{"compound": "amorphous SiO2 with 4.1 F per nm²", "system": "N atom (bonded to 2 H and C, and to Si of the surface; donating an H bond to O) of intact adsorbed (3-aminopropyl)triethoxysilane, coverage 0.69 per nm²", "method": "HSE06 ΔSCF on r2SCAN+rVV10 geometries", "remark": "not checked against measurements; one small patch, and a learned potential made the glass; the surface is metastable, as it has a lower form", "core-level N 1s binding-energy shift (relative to N bonded to 2 H and C in gaseous APTES) [eV]": 1.76}
{"compound": "bare zinc-blende ZnS(110)", "system": "N atom (bonded to 2 C, and to Zn of the surface) of intact adsorbed pyridine, surface coverage 0.82 nm⁻²", "method": "HSE06 ΔSCF on r2SCAN+rVV10 geometries", "remark": "not checked against measurements; less sure, as electrons probably drifted into a level that the hole pulls down", "CLS of N 1s relative to N bonded to 2 C in pyridine vapour [eV]": 0.70}
{"compound": "HfO2(-111) (monoclinic, fluorinated, F coverage 18.3 nm⁻²)", "system": "N atom (bonded to 2 N, and to Hf of the surface) of intact adsorbed benzotriazole, surface coverage 0.76 nm⁻²", "method": "PBEsol ΔSCF on r2SCAN+rVV10 geometries", "remark": "not checked against measurements; the surface is metastable, as it has a lower form; a bond of the surface opens", "core-level N 1s binding-energy shift (relative to N bonded to 2 N in gaseous benzotriazole) [eV]": 1.76}
{"compound": "bare Si(100), with buckled dimers (p(2×2))", "system": "N atom (in C2H6N; bonded to 2 C, and to Si of the surface) of the adsorbed product of the step HfCp(NMe2)3 → Hf(C5H5)(NMe2)2* + NMe2*, coverage 0.85 per nm²", "method": "r2SCAN ΔSCF on r2SCAN+rVV10 geometries", "remark": "not checked against measurements; the product may have lower forms", "N 1s core-level shift (CLS) vs. N bonded to 2 C and Hf in gas-phase CpHf(NMe2)3, averaged over 3 such atoms [eV]": 0.25, "initial-state contribution to the N 1s core-level binding-energy shift relative to N bonded to 2 C and Hf in gaseous HfCp(NMe2)3, averaged over 3 such atoms [eV]": 1.65, "core-hole screening contribution to the nitrogen 1s shift relative to N bonded to 2 C and Hf in gaseous HfCp(NMe2)3, mean of 3 such atoms [eV]": -1.40}
{"compound": "Si3N4 film on the Si(001) substrate", "system": "N atom (bonded to 2 Si at 1.63 to 1.65 Å with an angle of 133°; 2.9 Å from the defect's centre; 0.3 Å into the amorphous Si3N4 from the interface) at interstitial H (charge +1; 2.2 Å into the Si from the interface) in a stack", "method": "r2SCAN ΔSCF on HSE06 geometries", "remark": "atoms' shifts narrowly missed their lab check; one small model of the interface", "N 1s binding energy shift relative to the average inside the defect-free amorphous Si3N4 [eV]": -1.47}
{"compound": "β-Si3N4(0001) with 6.0 NH2 and 6.0 NH per nm²", "system": "N atom (in H5N2Si; bonded to H, N and Si; accepting an H bond from N) of the adsorbed product of the step N-SiH2Cl* + N2H4 → N-SiH2(NHNH2)* + HCl (earlier: SiH2Cl2 binds at N-H and loses Cl as HCl), coverage 0.67 per nm²", "method": "r2SCAN ΔSCF on r2SCAN+rVV10 geometries", "remark": "not checked against measurements; the product may have lower forms", "ΔBE(N 1s) vs. N bonded to 2 H and N in N2H4(g) [eV]": -2.45, "N 1s chemical shift in the initial-state approximation, referenced to nitrogen bonded to 2 H and one N in the free N2H4 molecule [eV]": -0.53, "core-hole screening contribution to the N 1s binding energy shift with respect to N bound to 2 H and another N in gaseous N2H4 [eV]": -1.92}
{"compound": "amorphous Al2O3 with 7.2 OH per nm²", "system": "N atom (in C11H24N3Zr; bonded to H, 2 C and Zr; donating an H bond to O) of reacted ZrCp(NMe2)3 (turned into C11H24N3Zr (with H from the slab, on O)), coverage 0.45 per nm²", "method": "r2SCAN ΔSCF on r2SCAN+rVV10 geometries", "remark": "not checked against measurements; one small patch, and a learned potential made the glass; the surface is metastable, as it has a lower form; other products may be lower", "shift in N 1s binding energy from N bonded to 2 C and Zr in gas-phase ZrCp(NMe2)3 (mean over 3 atoms) [eV]": 1.99, "initial-state part of the N 1s shift (relative to N bonded to 2 C and Zr in gaseous ZrCp(NMe2)3, a mean over 3 such atoms) [eV]": 2.13, "final-state (screening) part of the N 1s shift (relative to N bonded to 2 C and Zr in gaseous ZrCp(NMe2)3, a mean over 3 such atoms) [eV]": -0.14}
{"compound": "Si3N4 on the polar faces of Al0.25Ga0.75N", "system": "N atom (bonded to 2 Si at 1.73 to 1.74 Å and 1 Ga at 1.88 Å; 2.9 Å from the defect's centre; 1.1 Å into the amorphous Si3N4 from the interface at the metal face (0001) of Al0.25Ga0.75N) at an N dangling bond (backed by two Si and one Ga) (charge -1; 1.3 Å into the amorphous Si3N4 from the interface at the metal face (0001) of Al0.25Ga0.75N) in a stack", "method": "r2SCAN ΔSCF on HSE06 geometries", "remark": "atoms' shifts narrowly missed their lab check; one small model of the interface", "N 1s core-level shift relative to the same atom in the defect-free structure [eV]": -0.56}
{"compound": "Si3N4/GaN stack with interfaces on the polar GaN faces", "system": "N atom (bonded to 2 Si at 1.63 to 1.65 Å with an angle of 118°; 2.8 Å from the defect's centre; 3.5 Å into the amorphous Si3N4 from the interface at the Ga face (0001) of GaN) at an N vacancy (charge 0; spin moment 1 μB; 5.1 Å into the amorphous Si3N4 from the interface at the Ga face (0001) of GaN) in a stack", "method": "r2SCAN ΔSCF on HSE06 geometries", "remark": "atoms' shifts narrowly missed their lab check; one small model of the interface; the mean of any spin-split line; includes a wider rearrangement of the stack; atoms move off their sites; a lower structure may be missing; includes this model's interface dipole", "N 1s binding energy shift referenced to the average in the interior of defect-free GaN [eV]": -1.84}
{"compound": "orthorhombic Hf0.5Zr0.5O2 between TiN(111) electrodes with 5.6 more O per nm²", "system": "N atom (bonded to 6 Ti at 2.05 to 2.14 Å; 3.0 Å from the defect's centre; 1.1 Å into the electrode from the electrode's outer plane that the polarization points towards) at C on N's site (1.1 Å into the electrode from the electrode's outer plane that the polarization points towards) in a stack", "method": "LAK ΔSCF on r2SCAN geometries", "remark": "atoms' shifts narrowly missed their lab check; one small model of the interface; the oxide has a head-to-head domain wall", "N 1s core-level shift relative to the same atom in the defect-free structure [eV]": -0.12}
{"compound": "wurtzite GaN", "space_group": "P6_3mc, no. 186", "system": "Sc substitutional on Ga next to a B substitutional on Ga (Sc_Ga–B_Ga), charge 0, atom: N with 1 B at 1.61 Å, 2 Ga at 1.98 Å and 1 Sc at 2.10 Å, 1.6 Å from the defect", "method": "r2SCAN ΔSCF", "remark": "such values missed their lab check", "N 1s XPS chemical shift relative to the defect-free host [eV]": -0.25, "initial-state component of the nitrogen 1s XPS chemical shift, referenced to the defect-free host [eV]": -0.36, "final-state term of the N 1s CLS (referenced to the defect-free bulk) [eV]": 0.11}
{"compound": "zinc-blende AsGa", "system": "N substitutional on As next to a Cu substitutional on Ga (N_As–Cu_Ga), charge -2, atom: N with 3 Ga at 1.99 Å and 1 Cu at 2.10 Å, part of the defect", "method": "HSE06 ΔSCF on r2SCAN geometries", "remark": "such values missed their lab check; one k-point can split like atoms by about 0.3 eV", "ΔE_B(N 1s) relative to N_As (q = 0) [eV]": -0.99}